DFT results

According to ωB97M-V//ωB97X-D3(BJ), the gas-phase dissociative ionization e⁻ + ZrPh(OMe)3 → Zr(OMe)3 + Ph⁺ + 2 e⁻ (remark: not checked against measurements) has a thermodynamic threshold (T = 0 K) of 11.61 eV.